Simulation summary

Q: What does transition-state theory on rev-vdW-DF2//r2SCAN+rVV10 give for tricarbonyl(trimethylenemethane)ruthenium adsorbed on a full inhibitor layer of (dimethylamino)trimethylsilane (bound by SiMe3(NMe2) + H* → SiC3H9* + C2H7N; 2.8 per nm²) on Cu2O(100) with 5.6 bridging OH/nm² (model of native copper oxide) (surface cell area 1.43 nm², p = 10 Pa) (remark: not checked against measurements; with estimated vibrations)?
A: The log10 of the equilibrium fractional coverage by the intact molecule, ignoring reactions (250 °C) is -11.8.

Task: estimate the transition-state theory on ωB97M-V//r2SCAN+rVV10 result for methoxo(methyl)bis(methylcyclopentadienyl)hafnium adsorbed on methylated amorphous SiO2 (a model of SiOCH), with 2.8 Si-CH3 and 1.4 OH per nm² (1.45 nm² cell, gas at 10 Pa) (remark: not checked against measurements; one patch of a glass that a learned potential made; the slab may have a lower form).
Answer: log10 of the equilibrium fractional coverage by the intact molecule, ignoring reactions (250 °C) -6.2

Q: What does transition-state theory on r2SCAN+rVV10 give for tetrakis(dimethylamido)hafnium adsorbed on a full inhibitor layer of ethanol (bound by EtOH + OH* → C2H5O* + H2O; 4.5 per nm²), less one molecule per cell, on hydroxylated m-ZrO2(-111) with 4.5 × 10¹⁴ bridging OH/cm² (surface cell area 1.33 nm², p = 10 Pa) (remark: not checked against measurements; with estimated vibrations)?
A: The log10 of the equilibrium fractional coverage by the intact molecule, ignoring reactions (250 °C) is -7.8.

Task: estimate the transition-state theory on r2SCAN+rVV10 result for bis(ethylcyclopentadienyl)ruthenium adsorbed on a full inhibitor layer of 3-hexyne (bound by hexyne → C6H9* + ½ H2; 3.3 per nm²) on bare Mo(110) slab (surface cell area 1.54 nm², p = 10 Pa) (remark: not checked against measurements; with estimated vibrations).
Answer: log10 of the equilibrium fractional coverage by the intact molecule, ignoring reactions (250 °C) -7.4

Task: estimate the transition-state theory on r2SCAN+rVV10 result for GeCl4 adsorbed on amorphous Al2O3 with 7.2×10¹⁴ OH/cm² (surface cell area 1.11 nm², p = 10 Pa) (remark: not checked against measurements; includes a surface proton's move; one patch of a glass that a learned potential made; the slab has a lower form).
Answer: log10 of the equilibrium fractional coverage by the intact molecule, ignoring reactions (250 °C) -5.4

Q: What does transition-state theory on rev-vdW-DF2//r2SCAN+rVV10 give for aniline adsorbed on Si(100)-(2×1), with one Cl on each dimer atom (1.18 nm² cell, gas at 10 Pa) (remark: not checked against measurements)?
A: The log10 of the equilibrium fractional coverage by the intact molecule, ignoring reactions (250 °C) is -9.5.

Task: estimate the transition-state theory on ωB97M-V//r2SCAN+rVV10 result for dimethylbis(methylcyclopentadienyl)hafnium adsorbed on a full inhibitor layer of (dimethylamino)trimethylsilane (bound by SiMe3(NMe2) + H* → SiC3H9* + C2H7N; 2.5 per nm²) on amorphous HfO2 with 6.7×10¹⁴ OH/cm² (surface cell area 1.19 nm², p = 10 Pa) (remark: not checked against measurements; one patch of a glass that a learned potential made; with estimated vibrations).
Answer: log10 of the equilibrium fractional coverage by the intact molecule, ignoring reactions (250 °C) -6.8

Task: estimate the transition-state theory on r2SCAN+rVV10 result for bis(ethylcyclopentadienyl)ruthenium adsorbed on a-Si3N4 surface bearing 4.3 NH2 groups and 4.3 NH groups per nm² (surface cell area 1.16 nm², p = 10 Pa) (remark: not checked against measurements; crowded by its periodic images; one patch of a glass that a learned potential made; the slab has a lower form).
Answer: log10 of the equilibrium fractional coverage by the intact molecule, ignoring reactions (250 °C) -5.7